Simulation summary

According to r2SCAN, a (001)-oriented surface of tetragonal titanium trialuminide (TiAl3) (I4/mmm, #139) (D022 structure, 17.1 Å slab, relaxed in the 1×1 cell, cut between atomic planes 2.14 Å apart, with Al outermost on one side and Ti and Al on the other) (remark: r2SCAN probably overstates the clean faces' magnetism) has a vacuum work function (on the side cut with Al outermost) of 4.20 eV and a vacuum work function (on the side cut with Ti and Al outermost) of 4.34 eV.
At the r2SCAN level, Er-doped monoclinic HfO2 (P21/c) with Er on 6.25% of cation sites and charge-compensating vacancies on 1.56% of O sites (zero stress, one Hf30Er2O63 special quasirandom structure (SQS)) (remark: not checked against measurements) shows a relative energy with respect to the ferroelectric Pca2_1 phase of -53.2 meV per formula unit.
At the r2SCAN level, wurtzite AlN with Zn on 4.17% of the cation sites and Ge on 4.17% of the cation sites (stress-free, one quasi-random Al44Zn2Ge2N48 cell) shows a κ_⊥ (static, perpendicular to c, fixed strain) of 7.97 and an ε_zz (static, z ∥ c) at constant strain of 9.34.
At the RPBE//rev-vdW-DF2 level, an adsorbed layer of CH3C on Al-terminated RuAl(100) (slab area 1.07 × 10⁻¹⁴ cm² per cell) (remark: not checked against measurements) shows an E_form per adsorbate (mean, 0.9 nm⁻², reference states CH4(g), H2(g)) of 3.32 eV, an E_form per adsorbate (mean, 2.8 nm⁻², reference states CH4(g), H2(g)) of 3.38 eV, an E_form per adsorbate (mean, 3.7 nm⁻², reference states CH4(g), H2(g)) of 3.41 eV, an E_form per adsorbate (mean, 4.7 nm⁻², reference states CH4(g), H2(g)) of 3.41 eV, an E_form per adsorbate (mean, 5.6 nm⁻², reference states CH4(g), H2(g)) of 3.40 eV and an E_form per adsorbate (mean, 6.5 nm⁻², reference states CH4(g), H2(g)) of 3.45 eV.
At the r2SCAN level, the 20 non-hydroxyl O atoms (those within 4 Å of the defect) at an O vacancy holding two H (charge +2; as one H on metal and a hydroxyl; the missing O was bonded to 2 In and 2 Zn; nearest metals Zn at 1.8 Å, In at 2.1 Å, In at 2.4 Å, Zn at 3.0 Å and Ga at 3.4 Å) in a-In–Ga–Zn–O with cation ratio In:Ga:Zn = 1:1:2 (remark: not checked against measurements; a learned potential made the glass; without the cell's charged background, about 0.2 eV higher per unit of positive charge) shows a mean initial-state chemical shift in O 1s binding energy with respect to the same sites in the defect-free host of 0.17 eV.
According to HISS, Si_P in cubic indium monophosphide (F-43m, #216) (total magnetic moment 1 μB for q = 0 and 0 μB for q = -1) (remark: such values missed their lab check) has an effective vibrational energy ħΩ of the charge 0 state along the 0/-1 configuration coordinate of 15 meV, a lattice relaxation energy in charge state -1, starting from the relaxed structure of charge state 0 of 0.30 eV, a Huang–Rhys S of the final charge state -1 after a vertical transition at the geometry of charge state 0 of 14, an effective vibrational energy ħΩ of the charge -1 state along the 0/-1 configuration coordinate of 21 meV and a photoluminescence linewidth at 0 K for recombination of a conduction-band electron with the defect in charge state 0 of 0.20 eV.
According to scalar-relativistic PBE0, a neutral Mo atom interacting with a neutral Ag atom in vacuum (lowest-energy electronic solution found, vs. two non-interacting atoms) (remark: not checked against measurements) has a pair potential V(r) at r = 0.3 Å of 11535.9 eV, a pair potential V(r) at r = 0.35 Å of 7934.7 eV, a pair potential V(r) at r = 0.4 Å of 5465.4 eV, a pair potential V(r) at r = 0.45 Å of 3874.7 eV, a pair potential V(r) at r = 0.5 Å of 2843.3 eV and a pair potential V(r) at r = 0.6 Å of 1629.9 eV.
At the r2SCAN+rVV10 level, an S vacancy near the interface of a-Al2O3 on ML MoS2 (depth 1.5 Å in the MoS2 monolayer from interface 2, 3 Mo neighbours) (remark: one site in one model; a nearby site is lower; a lower state of another sort isn't counted; a broken-symmetry spin state; the same calculation in HSE06 missed its lab check) shows a thermodynamic charge transition level ε(0/-1) relative to the valence band maximum of monolayer MoS2 of 1.30 eV.